Simulation summary

When the C–Li complex (C_N–Li_Al) in aluminium nitride (AlN) (charge -2, spin 1/2, about C3v symmetry, nucleus: Al with 4 N at 1.83 to 1.91 Å, 4.88 Å from the atom with the most spin, mean of 3 alike) is calculated with DD-PBE0 on HSE06 geometries (remark: the isotropic part lacks core polarization), the isotropic hyperfine parameter a for ²⁷Al is 2.81 MHz and the b(²⁷Al) = (A_∥ − A_iso)/2 is 0.44 MHz.
We ran PBEsol on HSE06 geometries on the Ca–Cl complex (Ca_Al–Cl_O) in sapphire (aluminum(III) oxide) (charge +2, spin 1, about C1 symmetry, nucleus: Al with 6 O at 1.80 to 2.11 Å, 5.9 Å from the atom with the most spin) (remark: the isotropic part lacks core polarization) and found that its isotropic hyperfine parameter a for ²⁷Al is -7.39 MHz and its b(²⁷Al) = (A_∥ − A_iso)/2 is 0.09 MHz.
We ran hybrid DFT (HSE06) on the Al–Zr complex (Al_Y–Zr_Y) in cubic yttrium sesquioxide in #206 (charge 0, spin 1/2, on the Y site with 6 O at a mean 2.28 Å and the Y site with 6 O at a mean 2.28 Å, about C1 symmetry, nucleus: Al with 4 O at 1.82 to 1.86 Å, part of the defect, 3.26 Å from the atom with the most spin) (remark: the isotropic part lacks core polarization) and found that its isotropic hyperfine parameter a for ²⁷Al is 35.5 MHz and its b(²⁷Al) = (A_∥ − A_iso)/2 is 0.51 MHz.
When Al on Ge's site next to F on O's site in α-quartz GeO2 in P3121 (charge +1, spin 1/2, about C1 symmetry, nucleus: Al with 3 O at 1.68 to 1.82 Å and 1 F at 1.77 Å, part of the defect, 1.82 Å from the atom with the most spin) is calculated with hybrid DFT (HSE06) (remark: HSE06, which gave the structure, may spread the hole too far; the isotropic part lacks core polarization), the isotropic hyperfine parameter a for ²⁷Al is -30.1 MHz and the b(²⁷Al) = (A_∥ − A_iso)/2 is 1.12 MHz.
We ran DD-PBE0 on HSE06 geometries on Al incorporated on the Si sublattice (Al_Si) in zircon (ZrSiO4) (charge 0, spin 1/2, about Cs symmetry, nucleus: Al with 4 O at 1.70 to 1.82 Å, part of the defect, 1.82 Å from the atom with the most spin) (remark: a lower, rearranged state exists; the isotropic part lacks core polarization) and found that its isotropic hyperfine parameter a for ²⁷Al is -21.7 MHz and its b(²⁷Al) = (A_∥ − A_iso)/2 is 1.46 MHz.
We ran DD-PBE0 on HSE06 geometries on the Al–Li complex (Al_Ga–Li_Ga) in monoclinic gallium sesquioxide (charge -1, spin 1/2, on the Ga site with 4 O at a mean 1.84 Å and the Ga site with 6 O at a mean 2.00 Å, about C1 symmetry, nucleus: Al with 6 O at 1.78 to 2.05 Å, part of the defect, 4.31 Å from the atom with the most spin) (remark: the isotropic part lacks core polarization) and found that its isotropic hyperfine parameter a for ²⁷Al is -0.57 MHz and its b(²⁷Al) = (A_∥ − A_iso)/2 is 0.25 MHz.
When the Al–Ta complex (Al_Zr–Ta_Zr) in monoclinic zirconium(IV) oxide in #14 (charge +1, spin 1/2, about C1 symmetry, nucleus: Al with 6 O at 1.85 to 2.07 Å, part of the defect, 2.07 Å from the atom with the most spin) is calculated with DD-PBE0 on HSE06 geometries (remark: a lower, rearranged state exists; the isotropic part lacks core polarization), the isotropic hyperfine parameter a for ²⁷Al is -16.7 MHz and the b(²⁷Al) = (A_∥ − A_iso)/2 is 0.87 MHz.
When Al on La's site next to N on O's site in hexagonal La2O3 in P-3m1 (charge 0, spin 1/2, on the O site with 6 La at a mean 2.73 Å, about Cs symmetry, nucleus: Al with 4 O at 1.79 to 1.81 Å, part of the defect, 3.57 Å from the atom with the most spin) is calculated with DD-PBE0 on HSE06 geometries (remark: this charge is never the stable one; the isotropic part lacks core polarization), the isotropic hyperfine parameter a for ²⁷Al is -1.75 MHz and the b(²⁷Al) = (A_∥ − A_iso)/2 is 0.40 MHz.
We ran r2SCAN on HSE06 geometries on the Al–Ga complex (Al_Sn–Ga_Sn) in cassiterite (tin(IV) oxide) (charge -1, spin 1/2, about Cs symmetry, nucleus: Al with 6 O at 1.87 to 2.09 Å, part of the defect, 2.09 Å from the atom with the most spin) (remark: the isotropic part lacks core polarization) and found that its isotropic hyperfine parameter a for ²⁷Al is -14.0 MHz and its b(²⁷Al) = (A_∥ − A_iso)/2 is 0.74 MHz.
We ran r2SCAN on HSE06 geometries on the Al–Mg complex (Al_C–Mg_C) in cubic diamond (carbon) (charge +1, spin 1, about C3v symmetry, nucleus: Al with 9 C at 1.78 to 2.11 Å and 1 Mg at 2.12 Å, part of the defect, 3.63 Å from the atom with the most spin) (remark: the isotropic part lacks core polarization) and found that its isotropic hyperfine parameter a for ²⁷Al is -3.90 MHz and its b(²⁷Al) = (A_∥ − A_iso)/2 is -0.05 MHz.